Simulation summary

[rev-vdW-DF2] CHCHO* → CHCO* + H* on Cu(111) (remark: not checked against measurements): reaction energy (each species adsorbed separately) = 0.23 eV
[optB88-vdW//rev-vdW-DF2] NO(a) → N(a) + O(a) dissociation step on the Si-terminated (112) facet of tetragonal WSi₂ (remark: not checked against measurements; the surface itself rearranges): reaction energy (each species adsorbed separately) = -2.69 eV
[optB88-vdW//rev-vdW-DF2] CH₃NH₂* → CH₂NH₂* + H* on Rh(111) (remark: not checked against measurements): reaction energy (each species adsorbed separately) = -0.01 eV
[rev-vdW-DF2] reaction Ir(cyclo[CH2CH2CHCHCH2CHCHCH])(EtCp)* → Ir(EtCp)* + cyclo[CH2CH2CHCHCH2CHCHCH]* on Al/Ir-terminated IrAl(110) (remark: this method puts whole depositions too far uphill): reaction energy (each species adsorbed separately) = -0.29 eV
[optB88-vdW//r2SCAN+rVV10] clean W(110) surface, reaction Hf(NO3)4 → HfN4O12* (with its ring open) at a full inhibitor layer of butanethiol (bound by BuSH → C4H9* + S* + ½ H2; 2.7 per nm²), less one molecule per cell,, cell footprint 1.48 nm² (remark: not checked against measurements): reaction energy (from the separated reactants to the adsorbed products) = -6.07 eV
[rev-vdW-DF2//r2SCAN+rVV10] a-HfO₂ (6.7 OH/nm²), reaction aniline → aniline* (which only swaps a proton with the surface), cell footprint 1.19 nm² (remark: not checked against measurements; one patch of a glass that a learned potential made; other bonds change too; the step only swaps a proton, and leaves the molecule whole): reaction energy (from the separated reactants to the adsorbed products) = -1.15 eV
[r2SCAN+rVV10//rev-vdW-DF2] BOC(CH₃)(CHC(CH₃)(O))* → acac* + B* on the Mo(321) surface, acac: acetylacetonate (remark: not checked against measurements): reaction energy (each species adsorbed separately) = -0.30 eV
[r2SCAN+rVV10//rev-vdW-DF2] conversion of adsorbed MoO₂(NH₂)Br to adsorbed MoO₂(HBr)(NH) on Mo/N-terminated β-Mo₂N(001) (remark: this method puts whole depositions too far uphill): reaction energy (each species adsorbed separately) = 2.97 eV